Computed values

DFT-r2SCAN run on HfO2 (hafnium oxide) in No. 29, B interstitial migration, path: the lowest for long-range travel along one line, charge -1 (remark: a rival form or path lies close; not checked against measurements) finished: migration energy Em at ΔV/V0 = -1.5% (hydrostatic) = 1.299 eV, migration energy Em at ΔV/V0 = +1.5% (hydrostatic) = 1.119 eV, Em at -2% biaxial (001) in-plane strain = 1.235 eV, Em at +2% biaxial (001) in-plane strain = 1.179 eV, hopping barrier at ε = -1% under uniaxial stress σ ∥ [100] = 1.224 eV, hopping barrier at ε = +1% under uniaxial stress σ ∥ [100] = 1.195 eV
DFT-r2SCAN run on β-silicon nitride, Sn interstitial migration, path: the lowest for long-range travel along one line, charge +2 (remark: not checked against measurements) finished: migration energy Em at ΔV/V0 = -1.5% (hydrostatic) = 0.087 eV, migration energy Em at ΔV/V0 = +1.5% (hydrostatic) = 0.077 eV, Em at -2% biaxial (001) in-plane strain = 0.107 eV, Em at +2% biaxial (001) in-plane strain = 0.062 eV, hopping barrier at ε = -1% under uniaxial stress σ ∥ [100] = 0.086 eV, hopping barrier at ε = +1% under uniaxial stress σ ∥ [100] = 0.079 eV
DFT-r2SCAN run on baddeleyite (zirconia), Au interstitial migration, path: the lowest for long-range travel within one plane, charge +3 (remark: a rival form or path lies close; not checked against measurements) finished: migration energy Em at ΔV/V0 = -1.5% (hydrostatic) = 4.119 eV, migration energy Em at ΔV/V0 = +1.5% (hydrostatic) = 3.408 eV, Em at -2% biaxial (001) in-plane strain = 3.297 eV, Em at +2% biaxial (001) in-plane strain = 3.939 eV, hopping barrier at ε = -1% under uniaxial stress σ ∥ [100] = 3.820 eV, hopping barrier at ε = +1% under uniaxial stress σ ∥ [100] = 3.709 eV
DFT-r2SCAN run on wurtzite AlN in P63mc, He migration by the interstitial mechanism, path: the lowest for long-range travel along one line, charge 0 (remark: not checked against measurements) finished: migration energy Em at ΔV/V0 = -1.5% (hydrostatic) = 1.798 eV, migration energy Em at ΔV/V0 = +1.5% (hydrostatic) = 1.721 eV, Em at -2% biaxial (001) in-plane strain = 2.038 eV, Em at +2% biaxial (001) in-plane strain = 1.508 eV, hopping barrier at ε = -1% under uniaxial stress σ ∥ [100] = 1.805 eV, hopping barrier at ε = +1% under uniaxial stress σ ∥ [100] = 1.710 eV